Computed values

CaB12Sn (Fm-3m, No. 225), B-site Al, on 1 of 48 sublattice sites; optB88-vdW (remark: doubtful: it includes the strain energy of another functional's geometry); substitution energy 2.95 eV
Ga2Te5 (I4/m), Pt substituting for Te (4-fold site), 1 in 20; DFT (r2SCAN); substitution energy -0.35 eV
Be2Cd2Zn3S7 (Cm, No. 8), Cd-site In (site 2 of 2), on 1 of 6 sublattice sites; DFT-PBEsol; substitution energy 1.34 eV
Sc3InAl2N6 (Pmmm, No. 47), Al-site Si, on 1 of 8 sublattice sites; r2SCAN+SOC (remark: doubtful: it includes the strain energy of another functional's geometry); substitution energy 2.27 eV
L12 AuCu3 (Pm-3m, No. 221), Cu-site Pt, on 1 of 24 sublattice sites; DFT (r2SCAN); substitution energy -0.31 eV
Hf2Ru6B (Fm-3m, No. 225), B-site Cl, on 1 of 4 sublattice sites; vdW-DF2 (remark: doubtful); substitution energy 2.82 eV
MgCdZn2O4 (I-4, No. 82), O-site P, on 1 of 16 sublattice sites; DFT (LDA) (remark: doubtful: it includes the strain energy of another functional's geometry); substitution energy 5.58 eV
Ca2Zn4AlGe3 (P-4m2, No. 115), Zn-site Ni (site 3 of 3), on 1 of 16 sublattice sites; DFT (r2SCAN); substitution energy -0.82 eV